DFT results

TaZr4W5 (space group P4/mmm) by GGA-PBEsol -> elastic constant C33 246.9 GPa, elastic constant C44 48.01 GPa, Poisson's ratio (Hill average) 0.386, longitudinal speed of sound in a polycrystal 4.277 km/s, transverse speed of sound in a polycrystal 1.842 km/s, elastic Debye temperature 237.1 K
Sc5Ru4In (space group P4/mmm) by r²SCAN -> density of states within about 0.2 eV of the Fermi level 0.545 states/eV per atom, shear modulus (Hill average) 53.95 GPa, Young's modulus (Hill average) 140.8 GPa, elastic constant C11 234.1 GPa, elastic constant C12 75.77 GPa, elastic constant C13 81.29 GPa
ZrCoPtAl (space group F-43m) by r²SCAN -> volume 15.6 Å³/atom
Cr3Au5 (space group Cmmm) by GGA-PBEsol (remark: not the ground state) -> lattice constant a 7.219 Å, lattice constant b 8.444 Å, lattice constant c 4.284 Å, density 14.51 g/cm³, mean distance to the nearest neighbour 2.739 Å, shortest distance from Cr to its first shell of neighbours 2.673 Å
SnZnSSe (space group P3m1) by rev-vdW-DF2 (remark: doubtful) -> mean electron mass 0.14 m_e
MgCd4Zn2Te7 (space group Imm2), +2% strain along [100], no Poisson relaxation by r²SCAN -> mean electron mass 0.11 m_e
PbAl2O4 (space group P21/m) by SevenNet-l3i5+D3(BJ) (machine-learned potential) (remark: without LO-TO splitting) -> top optical phonon 724 cm-1
Ca2Al2Se5 (space group P-3m1) by rev-vdW-DF2 -> energy of formation -1.35 eV/atom
Hf2Ge (space group I4/mcm) by vdW-DF3-opt1 -> density of states within about 0.2 eV of the Fermi level 0.405 states/eV per atom
As2SO2 (space group P1) by rev-vdW-DF2 (remark: doubtful: it relaxed to a cell whose proportions differ from the given one's by over 8%) -> volume 19.1 Å³/atom
Ba2HgAsBi (space group Cmc21) by r²SCAN -> volume 36.1 Å³/atom
Cd2SeTe (space group Pmmn) by r2SCAN+rVV10 -> density 7.045 g/cm³, mean distance to the nearest neighbour 2.822 Å, lattice constant a 4.154 Å, lattice constant b 4.163 Å, lattice constant c 11.76 Å, mean distance from the Cd site to its 3 nearest neighbours 2.892 Å